Calculated properties

The reaction Zr* + 4 F* + 3 Sn(acac)2(g) → Zr vacancy + ZrF(acac)3(g) + 3 SnF(acac)(g) at a top Zr atom (originally bonded to 6 F) on ZrF₄ in amorphous form (periodic surface cell, 1.39 nm² in area) was studied in ωB97M-V//r2SCAN+rVV10 (remark: r2SCAN+rVV10 missed its lab check on which materials etch; one site of one small amorphous model), where its net reaction energy per atom removed equals 2.12 eV.
The reaction Si* + 4 CH3COOH(g) → Si vacancy holding 4 H + Si(CH3COO)4(g) at a top Si atom (originally bonded to 4 O) on a-SiO₂ with free OH at 1.4 per nm² (periodic surface cell, 1.45 nm² in area) was studied in HSE06-D3(BJ)//r2SCAN+rVV10 (remark: r2SCAN+rVV10 missed its lab check on which materials etch; a state may be metastable; another Si also takes a fifth neighbour, which the equation doesn't show; one patch of a glass that a learned potential made; the site is in a strained three-membered ring; the surface is metastable, as it has a lower form), where its net reaction energy per atom removed equals -1.62 eV.
Within rev-vdW-DF2//r2SCAN+rVV10, the reaction Y* + 3 HCl(g) + 2 PMe3(g) → Y vacancy holding 3 H + YCl3(PMe3)2(g) at a top Y atom (originally bonded to 5 O) on bare bixbyite-type Y₂O₃(111) (periodic surface cell, 1.94 nm² in area) (remark: not checked against measurements) is found to have a net reaction energy per atom removed of -2.50 eV.
The etch reaction SnF4(s) + 4 HBr(g) → SnBr4(g) + 4 HF(g) of bulk SnF4 [I4/mmm] was studied in rev-vdW-DF2//r2SCAN+rVV10 (remark: only r2SCAN+rVV10 has a lab check's verdict), where its net reaction energy per atom removed equals -0.71 eV.
Within r2SCAN+rVV10, the reaction Al* + 3 F* + 3 Zn(C2H5)2(g) → Al vacancy + Al(C2H5)3(g) + 3 ZnF(C2H5)(g) at a top Al atom (originally bonded to 5 F) on α-AlF₃(112̄0) (periodic surface cell, 1.39 nm² in area) (remark: this method missed its lab check on which materials etch) is found to have a net reaction energy per atom removed of 6.59 eV.
Within ωB97M-V//r2SCAN+rVV10, the reaction Sr* + 2 F* + HBr(g) → Sr vacancy + SrFBr(g) + HF(g) at a top Sr atom (originally bonded to 7 F) on SrF₂(111) slab (periodic surface cell, 1.29 nm² in area) (remark: r2SCAN+rVV10 missed its lab check on which materials etch) is found to have a net reaction energy per atom removed of 6.38 eV.
Within rev-vdW-DF2//r2SCAN+rVV10, the reaction Cu* + 2 Cl* + H2O(g) → Cu vacancy + CuCl(OH)(g) + HCl(g) at a top Cu atom (originally bonded to 4 Cl) on CuCl2(001) (1.67 nm² cell) (remark: r2SCAN+rVV10 missed its lab check on which materials etch; a lower magnetic state may exist; its electronic state is in doubt) is found to have a net reaction energy per atom removed of 3.50 eV.
Within r2SCAN+rVV10, the reaction Pb* + 2 F* + HI(g) → Pb vacancy + PbFI(g) + HF(g) at a top Pb atom (originally bonded to 7 F) on β-PbF₂(111) surface (periodic surface cell, 1.35 nm² in area) (remark: this method missed its lab check on which materials etch; may include a rearrangement of the surface; the vacancy's form may be peculiar to r2SCAN+rVV10) is found to have a net reaction energy per atom removed of 2.19 eV.
The reaction Hf* + 4 F* + 3 Hhfac(g) → Hf vacancy + HfF(hfac)3(g) + 3 HF(g) at a top Hf atom (originally bonded to 6 F; already out on the surface, 6.3 Å from its lattice site) on fluorinated m-HfO₂(1̄11) with 18.3 F/nm² (rebuilt surface structure, A_cell = 1.31 nm²) was studied in ωB97M-V//r2SCAN+rVV10 (remark: r2SCAN+rVV10 missed its lab check on which materials etch; the surface has many rebuilt forms, and lower ones may exist; the surface is metastable, as it has a lower form), where its net reaction energy per atom removed equals 1.83 eV.
The reaction Ga* + 3 F* + 2 N2H4(g) → Ga vacancy + GaF3(N2H4)2(g) at a top Ga atom (originally bonded to 5 F) on GaF3(01-12) at its fivefold site (2.01 nm² cell) was studied in RPBE//r2SCAN+rVV10 (remark: not checked against measurements), where its net reaction energy per atom removed equals 0.36 eV.
The reaction Mg* + 2 HCl(g) + NMe3(g) → Mg vacancy holding 2 H + MgCl2(NMe3)(g) at a top Mg atom (originally bonded to 5 O) on adsorbate-free MgO(100) (periodic surface cell, 1.41 nm² in area) was studied in RPBE//r2SCAN+rVV10 (remark: not checked against measurements), where its net reaction energy per atom removed equals -0.17 eV.
Within HSE06-D3(BJ)//r2SCAN+rVV10, the reaction Zr* + 4 F* + 3 HBr(g) → ZrFBr3(g) + 3 HF(g) at the added Zr atom (originally bonded to 6 F) on β-ZrF4(100) with one added ZrF4 unit (1.54 nm² cell) (remark: r2SCAN+rVV10 missed its lab check on which materials etch) is found to have a net reaction energy per atom removed of 1.97 eV.